Calculations on the surface reaction Mo(CO)(NO)_ads → Mo(CO)_ads + NO_ads over Mo(110) with r2SCAN+rVV10//rev-vdW-DF2 (remark: this method puts whole depositions too far uphill) yield a surface reaction energy ΔE, each adsorbate in its own cell of 0.50 eV.

Calculations on the hydrogen transfer step MeC(NiPr)2* + HCOOH* → MeC(NiPr)(NHiPr)* + HCOO* on Cu(111) (HiPr-amd: N,N'-diisopropylacetamidine, iPr-amd: N,N'-diisopropylacetamidinate) with rev-vdW-DF2 (remark: not checked against measurements) yield a surface reaction energy ΔE, each adsorbate in its own cell of -0.55 eV.

With optB88-vdW//rev-vdW-DF2, we obtain for *CCHC(C)O → *CCHCC + *O over Ru(10-11) (remark: not checked against measurements) a surface reaction energy ΔE, each adsorbate in its own cell of -0.47 eV.

With r2SCAN+rVV10, we obtain for the reaction Ru(PhEt)(Et-chd) → Ru(PhEt)* + Et-chd (Ru(PhEt)(Et-chd) = (1-ethyl-1,4-cyclohexadiene)(ethylbenzene)ruthenium) at a full inhibitor layer of acetic acid (bound by AcOH + OH* → C2H3O2* + H2O; 3.4 per nm²) on amorphous SiO2 surface bearing 4.1 OH groups per nm² (1.45 nm² periodic slab model) (remark: not checked against measurements; one patch of a glass that a learned potential made; the slab has a lower form) a reaction energy from the separated reactants to the separated products of 2.22 eV.

With rev-vdW-DF2//r2SCAN+rVV10, we obtain for the reaction SiH3* + H* → SiH2* + H2(g) (elimination from an adsorbed fragment; the group's H leaves with the other site's H) at two neighbouring rebonded atoms at a step's foot (Si-SiH3 and Si-H) on otherwise H-passivated Si(001)-2×1 surface with rebonded SB steps (4.73 nm² simulation cell) (remark: not checked against measurements) a reaction energy with products at infinite separation of 1.10 eV, a pre-desorption reaction energy (to adsorbed products) of 1.04 eV and a desorption energy of the volatile product of 0.07 eV.

With RPBE//rev-vdW-DF2, we obtain for *CH3NHC → *CH3NC + *H over Ni(111) (remark: not checked against measurements) a surface reaction energy ΔE, each adsorbate in its own cell of 0.06 eV.

Calculations on *CH3CH2CH2C → *CH3CH2CHC + *H over Ir(211) with RPBE//rev-vdW-DF2 (remark: not checked against measurements) yield a surface reaction energy ΔE, each adsorbate in its own cell of -0.18 eV.

Calculations on the reaction TaI5* + AlI2* → TaI4* + AlI3* on Al-terminated Al3Ta(110) with optB88-vdW//rev-vdW-DF2 (remark: this method puts whole depositions too far uphill) yield a surface reaction energy ΔE, each adsorbate in its own cell of -1.56 eV.